Simulation summary

P63/m Nb3Se4(11-20) on Fm-3m Cu(110), fit 3 / r²SCAN+rVV10 / W_sep: 1.34 J m-2 / smallest cross-interface atomic separation: 2.23 Å / work function difference (Nb3Se4 minus Cu): 0.144 eV